First-principles data

r2SCAN run on barium rhodium fluoride (BaRhF5) [P2_12_12_1], T = 600 K finished: lattice contribution to the thermal conductivity parallel to a = 0.83 W m-1 K-1, lattice thermal conductivity along the b axis = 0.84 W m-1 K-1, LTC along the c-axis = 0.92 W m-1 K-1
r2SCAN+rVV10 run on PtP2S6 [R3] finished: mass-specific isochoric heat capacity at 298 K = 0.417 kJ/(kg K)
HSE06 run on barium magnesium antimonide (BaMg5Sb4) [P-3m1] finished: ε_∞ = 10.0, refr. index = 3.17, n_max − n_min = 0.107, sub-bandgap reflectance = 0.270, α_e = 51.9 Å³ per formula unit
r2SCAN run on zinc scandium rhodium oxide (ZnScRhO4) [Imma] finished: hull distance = 5 meV per atom, cohesive energy = 5.36 eV atom⁻¹, volumetric mass density = 5.81 g cm⁻³
r2SCAN run on Sc3CSb [Pm-3m] finished: differential Raman cross section per unit volume of the strongest line = 0 ×10⁻⁹ per cm per sr, total Raman scattering efficiency = 0 ×10⁻⁹ per cm per sr
r2SCAN run on ErSi [Cmcm] finished: total e–ph coupling constant = 0.27, relative contribution of the three lowest phonon branches to λ = 34 %, superconducting transition temperature neglecting 4f magnetic moments = 0.00 K, superconducting critical temperature T_c in anisotropic theory with 4f magnetism ignored = 0.00 K, γ (with electron-phonon mass enhancement) = 2.7 mJ/(K² mol of formula units), Fermi-level density of states g(E_F) summed over spin = 0.44 per eV per atom
r2SCAN+rVV10 run on La4SbTe2Se [P2/m], T = 600 K (remark: metallic, and in good metals electrons carry most of the heat; the lattice part leaves out scattering by electrons, so may be too high) finished: κ_L = 7.0 W m-1 K-1, isotope-pure lattice thermal conductivity (LTC) = 7.0 W m-1 K-1, polycrystalline lattice thermal conductivity (100 nm grain size) = 5.1 W m-1 K-1, thermal diffusivity of the lattice = 5.5 mm²/s, ρc_v = 1.26 MJ/(m³ K), heat-capacity-weighted anharmonic linewidth (% of frequency) = 1.9
r2SCAN run on Cu3NbTe3S [R3m] finished: ordinary index of refraction n_o (E ⊥ c) = 3.005, refractive index for polarisation parallel to the c-axis = 2.840